Computed values

At the optB88-vdW//rev-vdW-DF2 level, the reaction MoH2(Cp)* → MoH(Cp)* + H* on Mo(111) (remark: this method puts whole depositions too far uphill) shows an energy of reaction with all species adsorbed separately of -0.14 eV.
At the optB88-vdW//rev-vdW-DF2 level, the reaction RuH2(PF3)* → RuH2* + PF3* on Ru(0001) (remark: this method puts whole depositions too far uphill) shows an energy of reaction with all species adsorbed separately of -0.40 eV.
At the HSE06-D3(BJ)//r2SCAN+rVV10 level, the reaction [C4H9O3P]H* + MoO2Cl2 → [C4H9O3P]MoO2Cl* + HCl at a full inhibitor layer of butylphosphonic acid (bound by BuPO3H2 + OH* → PC4H10O3* + H2O; 3.4 per nm²) on amorphous SiO<sub>2</sub> with 4.1 OH/nm² (1.45 nm² periodic slab model) (remark: not checked against measurements; a chelated product may be lower; one patch of a glass that a learned potential made; the slab has a lower form) shows an energy change of reaction from isolated reactants to adsorbed products of -0.46 eV and a reaction energy from the separated reactants to the separated products of -0.39 eV.
According to optB88-vdW//rev-vdW-DF2, the reaction Mo(C6H6)2* → Mo(cyclo[CCHCHCHCHCH])(C6H6)* + H* on Mo/N-terminated β-Mo2N(001) (remark: this method puts whole depositions too far uphill) has an energy of reaction with all species adsorbed separately of -2.89 eV.